First-principles data

r2SCAN gives rhombohedral terbium formate (Tb(HCO2)3) (R3m, #160) an ω_max of 3067 1/cm, a centroid of the phonon DOS of 839 1/cm, a Debye characteristic temperature from the first moment of the phonon spectrum of 1610 K, a width of the widest forbidden frequency range between phonon bands of 1360 1/cm, a zero-point energy of 156.1 meV atom⁻¹ and a constant-volume specific heat (Cv, 298 K) of 0.590 J/(g K).